Simulation summary

orthorhombic Ni$_{6}$PtFe (Pmm2) by EAM (force field) => frequency of the lowest Γ-point optical mode (negative values denote imaginary frequencies) 95.59 cm⁻¹
cubic MnFe$_{5}$O$_{8}$ (F-43m) by SevenNet-l3i5 (machine-learned potential) => frequency of the lowest Γ-point optical mode (negative values denote imaginary frequencies) 119.3 cm⁻¹
trigonal NbV$_{5}$C$_{3}$N$_{3}$ (P3m1) by GFN1-xTB (tight binding) => frequency of the lowest Γ-point optical mode (negative values denote imaginary frequencies) 71.60 cm⁻¹
trigonal SnPb$_{6}$AlZr$_{10}$ (P-31m) by MACE-MPA-0 (machine-learned potential) => frequency of the lowest Γ-point optical mode (negative values denote imaginary frequencies) 53.35 cm⁻¹
K2NiF4-type TiSr$_{2}$O$_{4}$, at 15 gigapascals by DFT (PBEsol) => frequency of the lowest Γ-point optical mode (negative values denote imaginary frequencies) 140.4 cm⁻¹
cubic AlMoCoTi (F-43m) by PET-OMat-S (machine-learned potential) => frequency of the lowest Γ-point optical mode (negative values denote imaginary frequencies) 108.0 cm⁻¹
monoclinic TiZrSiGe (Pm) by PET-MAD-S 1.6 (machine-learned potential) => frequency of the lowest Γ-point optical mode (negative values denote imaginary frequencies) 120.7 cm⁻¹
hexagonal CoAgO$_{2}$ (P6$_{3}$mc) by MACE-MPA-0 (machine-learned potential) => frequency of the lowest Γ-point optical mode (negative values denote imaginary frequencies) -47.88 cm⁻¹
rhombohedral ordered GaTe$_{0.5}$Se$_{0.5}$ (R3m), at 4 gigapascals by PBE+D3(BJ) => frequency of the lowest Γ-point optical mode (negative values denote imaginary frequencies) 50.17 cm⁻¹
AuCu3-type Sn$_{3}$Th by PET-MAD-S 1.6 (machine-learned potential) => frequency of the lowest Γ-point optical mode (negative values denote imaginary frequencies) 64.63 cm⁻¹
monoclinic Nb$_{2}$AlScO$_{8}$ (Cm) by MACE-MPA-0 (machine-learned potential) => frequency of the lowest Γ-point optical mode (negative values denote imaginary frequencies) 98.50 cm⁻¹
LiZnF3 (Pnma) by SevenNet-0 (machine-learned potential) => frequency of the lowest Γ-point optical mode (negative values denote imaginary frequencies) -54.93 cm⁻¹
tetragonal Cu$_{2}$S (P4$_{3}$2$_{1}$2), ε_[110] = +0.5%, uniaxial by PET-OMat-S (machine-learned potential) => frequency of the lowest Γ-point optical mode (negative values denote imaginary frequencies) 48.16 cm⁻¹
orthorhombic Co$_{4}$Fe$_{9}$Mn$_{3}$ (Pmmm) by SevenNet-l3i5 (machine-learned potential) => frequency of the lowest Γ-point optical mode (negative values denote imaginary frequencies) -50.45 cm⁻¹
hcp Re (P6$_{3}$/mmc), +1.5% biaxial strain in (0001), no Poisson relaxation by EAM (force field) => frequency of the lowest Γ-point optical mode (negative values denote imaginary frequencies) 129.7 cm⁻¹
tetragonal ordered Ge$_{0.25}$Si$_{0.75}$ (P-4m2), -3% (001) biaxial strain by PET-OMat-S (machine-learned potential) => frequency of the lowest Γ-point optical mode (negative values denote imaginary frequencies) 118.8 cm⁻¹
CaF2-type NiSi$_{2}$ by SevenNet-l3i5 (machine-learned potential) => frequency of the lowest Γ-point optical mode (negative values denote imaginary frequencies) 262.9 cm⁻¹
monoclinic RbH$_{2}$PO$_{3}$Te (Cm), constrained to the KH$_{2}$PO$_{3}$Te lattice by DFT (PBEsol) => frequency of the lowest Γ-point optical mode (negative values denote imaginary frequencies) 75.29 cm⁻¹, average electronic part of the relative permittivity 3.446, zero-frequency electronic refractive index (directional average) 1.856
tetragonal GaAlCu$_{2}$S$_{4}$ (I-4), -1% (001) biaxial strain by DFT (PBE) => frequency of the lowest Γ-point optical mode (negative values denote imaginary frequencies) 80.09 cm⁻¹
cubic AgNiIn$_{2}$ (F-43m) by DFT (r2SCAN) => frequency of the lowest Γ-point optical mode (negative values denote imaginary frequencies) 56.08 cm⁻¹
alpha-Ta$_{2}$C, +2% (0001) biaxial strain by DFT (PBEsol) => frequency of the lowest Γ-point optical mode (negative values denote imaginary frequencies) 123.1 cm⁻¹
rhombohedral PtTi$_{3}$S$_{8}$ (R-3m) by DFT (PBE) => frequency of the lowest Γ-point optical mode (negative values denote imaginary frequencies) -166.3 cm⁻¹
tetragonal Sn$_{2}$CGe (P-4m2) by PET-OMat-S (machine-learned potential) => frequency of the lowest Γ-point optical mode (negative values denote imaginary frequencies) 75.25 cm⁻¹
cubic K2SiF6 (Fm-3m), +3% uniaxial strain along [111], other dimensions held by DFT (r2SCAN) => frequency of the lowest Γ-point optical mode (negative values denote imaginary frequencies) 47.93 cm⁻¹, average electronic part of the relative permittivity 1.839, zero-frequency electronic refractive index (directional average) 1.356, double refraction (n$_{e}$ − n$_{o}$) -0.001 [experiment: unstrained K2SiF6 (I1_1 type, Fm-3m): refractive index = 1.3391 (at 589 nm)]